First-principles data

[DFT (r2SCAN)] zinc-blende CdS (F-43m): lattice thermal conductivity at 300 K, averaged over x, y and z = 15.82 W m⁻¹ K⁻¹, average lattice thermal conductivity of the isotopically pure crystal at 300 K = 16.72 W m⁻¹ K⁻¹ [measured: CdS (phase not stated): thermal conductivity = 0.16 W/(cm K) (300 K, lattice part)]